First-principles data

| Compound | System | Method | Remark | Adsorption energy before reaction (negative if bound) [eV] | Reaction energy (from the separated reactants to the adsorbed products, before desorption) [eV] |
|---|---|---|---|---|---|
| hydroxylated α-cristobalite SiO2(101) with 4.9 single silanols per nm² | reaction O-H* + Co(EtCp)2 → O-Co(EtCp)* + EtCpH (first ligand exchange), 1.63 nm² simulation cell | RPBE//r2SCAN+rVV10 | not checked against measurements | 0.23 | 1.36 |